First-principles data

DD-r2SCAN predicts that a defect pair of oxygen incorporated on the carbon sublattice and nitrogen incorporated on the carbon sublattice in 4H-CSi (most favourable atomic arrangement for each defect charge) (remark: the pair may not be bound; its two charges lie on unlike sites or axes; not checked against measurements) has a transition level above valence band (+2/+1) of 1.87 eV, a pressure coefficient of the transition level's height above the valence band (+2/+1) of 12 meV/GPa and a pressure coefficient of the transition level's depth below the conduction band (+2/+1) of -9 meV/GPa.